PBEsol run on tetragonal Ba2SbZnN [P4/mmm] finished: enthalpy of formation = -0.3 eV atom⁻¹